At the HSE06-D3//r2SCAN+rVV10 level, SiMe3(NEt2) adsorbed on amorphous SiO2 with 2.1 OSiMe3 and 2.1 OH per nm² (molecularly adsorbed at 0.69 per nm²) (remark: not checked against measurements; one small patch, and a learned potential made the glass; the surface is metastable, as it has a lower form) shows an adsorption energy E_ads (negative = exothermic) of -0.74 eV.